{"formula": "ScCr2Pd9", "sg": "P4/mmm", "xc": "TASK", "remark": "not the ground state", "mean density of states in a window of roughly ±0.4 eV centred on EF [states/eV per atom]": 0.949, "electron spin polarization in an energy window around EF [%]": 37.05, "highest spin moment of any atom [μB]": 3.848}
{"formula": "Ni2Cu3Al2In3", "sg": "Cm", "xc": "MACE-MPA-0 (machine-learned potential)", "volume [A^3/atom]": 16}
{"formula": "Mg4NiAu2", "sg": "R-3m", "xc": "r²SCAN+rVV10", "volume [A^3/atom]": 18}
{"formula": "wolframite-type nickel molybdate", "case": "Sb replacing Mo, on 1 of 4 sublattice sites", "xc": "r²SCAN", "remark": "not the ground state", "total spin moment ms of the cell [μB]": 7, "highest spin moment of any atom [μB]": 1.626}
{"formula": "La2CuZn4Al3", "sg": "P-4m2", "case": "Cd substituting for Al (4-fold site), 6.67% Cd", "xc": "optB86b-vdW", "mean density of states in a window of roughly ±0.4 eV centred on EF [states/eV per atom]": 0.483}
{"formula": "HfZr2Ti4N7", "sg": "R3m", "case": "B replacing N (site 7 of 7), doped with 14.3% boron", "xc": "HSEsol", "mean density of states in a window of roughly ±0.4 eV centred on EF [states/eV per atom]": 0.283}
{"formula": "cesium bromide", "case": "thin (10-10)-oriented layer, with a thickness of about 13 Å", "xc": "GGA-PBEsol", "ionization energy [eV]": 4.8}
{"formula": "Al6PAs4Sb", "sg": "Pm", "case": "Te substituting for Sb, 1 in 4", "xc": "r²SCAN", "cell length a [angstrom]": 7.020, "lattice parameter b [angstrom]": 4.037, "c lattice constant [angstrom]": 9.909, "average distance from the dopant site to its 4 nearest neighbors [angstrom]": 2.681, "relative change in mean atomic volume [%]": -0.314}
{"formula": "CaLa9Y2", "sg": "P4/mmm", "case": "neutral Ca self-interstitial, 24-atom supercell, referenced to the pure elements", "xc": "GGA-PBEsol", "formation enthalpy [eV]": 1.3}
{"formula": "Ga3FeN4", "sg": "P-43m", "xc": "r²SCAN", "remark": "not the ground state", "magnetic moment [μB per atom]": 0.6}
{"formula": "ScPt3Ga3", "sg": "R-3", "case": "(10-11) face, 11.0 Å thick layer", "xc": "GGA-PBEsol", "surface energy γ [J m-2]": 1.5}
{"formula": "MgAg2SiTeS3", "sg": "Cm", "xc": "r²SCAN", "hole effective mass (harmonic mean over directions) [m_0]": 0.820, "Voigt–Reuss–Hill shear modulus [GPa]": 16.74, "VRH Young's modulus [GPa]": 45.57, "excess enthalpy over a mechanical mixture of I-42m MgAg2SiTe4 and I-42m MgAg2SiS4 [meV atom⁻¹]": 21.18, "isotropic Poisson ratio (VRH)": 0.361, "speed of sound (longitudinal, polycrystalline) [km s⁻¹]": 4.220}
{"formula": "Ta2NbCN2", "sg": "P3m1", "case": "(11-20) face, 8.9 Å thick layer", "xc": "HSE", "calculated bandgap [eV]": 0.0}
{"formula": "RbMgSb", "sg": "P4/nmm", "case": "(100) surface, 7.3 Å film", "xc": "LDA", "surface energy γ [J m-2]": 0.5}
{"formula": "AgSn2Sb3", "sg": "Cc", "case": "Si replacing Sn (site 2 of 2), on 1 of 12 sublattice sites", "xc": "r²SCAN", "mean density of states in a window of roughly ±0.4 eV centred on EF [states/eV per atom]": 0.141}
{"formula": "Sb2Te5", "case": "neutral Te vacancy (3-fold site) in a sheet, 35-atom cell", "xc": "GGA-PBEsol", "z_max − z_min of the atomic positions [angstrom]": 4.525, "average outward movement of the atoms coordinating the defect site [angstrom]": -0.032, "largest host-atom relaxation distance [angstrom]": 0.480}